First-principles data

CaPb [P4/mmm]
functional: DFT-PBEsol
V/N: 28.7 Å3/atom

Cs2KMoBrCl5 [I4mm]
functional: MACE-MPA-0+D3(BJ) (machine-learned potential)
V/N: 32.6 Å3/atom

Rb2CdZn2S4 [C2/m]
functional: hybrid DFT (HSE06)
V/N: 24.8 Å3/atom

PdIr2Si2 [C2/m]
functional: DFT (r2SCAN)
V/N: 14.4 Å3/atom

InSiCN [P3m1]
functional: SCAN+rVV10
V/N: 12.5 Å3/atom

Pd3Mg [Fmmm]
functional: PET-OMAD-S (machine-learned potential)
V/N: 14.9 Å3/atom

Ti5CuNi2 [I4/mmm]
functional: DFT-PBEsol
V/N: 13.9 Å3/atom

Ba2C2Cl [C2/c]
functional: TM
V/N: 25.8 Å3/atom

Hf3ZrIr4Sb4 [P-42m]
functional: HSE12s+SOC
V/N: 21.1 Å3/atom

Hf3TiPt6 [Amm2]
functional: MACE-MPA-0 (machine-learned potential)
V/N: 17.4 Å3/atom

CaMgV4O10 [Amm2]
functional: hybrid DFT (HSE06)
V/N: 13.4 Å3/atom

TaSiC2 [P1]
functional: DFT (r2SCAN)
V/N: 11.7 Å3/atom